crystal; space group; system; theory; remark; static dielectric constant ε0; experimental value
BrCs2I3Mg; Immm; -; DFT-r2SCAN; -; 8; -
sodium cadmium aluminum sulfide (NaCd2AlS4); I-42m; -; DFT-r2SCAN; -; 8; -
CuBS2; I-42d; +1% biaxial strain in the (110) plane; DFT-r2SCAN; -; 9; -
Cs2SrZn2SeS3; Cm; -; DFT-PBEsol; -; 10; -
zirconium palladium oxide (ZrPd2O6); P-31m; +0.5% strain applied along the [1-100] axis; DFT-r2SCAN; -; 23; -
strontium magnesium fluoride (SrMg2F6); P-31m; -; DFT (LDA); -; 6; -
strontium cadmium iodide (Sr2CdI6); P-31m; -; DFT (LDA); -; 7; -
wolframite-type gallium tantalate; P2/c; +0.5% strain applied along the [100] axis; DFT-r2SCAN; -; 21; -
rubidium sodium zinc oxide (RbNaZnO2); C2/m; -; DFT-PBEsol; -; 10; -
AtH2Na3; I4/mmm; biaxial ε∥ = -2%, (001) plane; DFT-PBEsol; -; 10; -
zinc-blende GaN; F-43m; +1.2% biaxial strain in the (110) plane; PBEsol+D3(BJ); -; 11; unstrained GaN (zincblende, F-43m): static permittivity = 9.3
SbInO3; R3c; -; DFT-r2SCAN; doubtful; 9; -
Al4AsInPSb3; Cm; -; DFT-PBEsol; doubtful; 14; -
lithium mercury bromide (Li2HgBr4); P-42m; -; PBEsol+U+D3(BJ)-ATM; -; 7; -
LiLuPdSn; F-43m; -; SG4; doubtful; 26; -
bismuth metasilicate (Bi2SiO5); Cmc2_1; -; DFT-r2SCAN; -; 35; static permittivity = 30 (orthorhombic)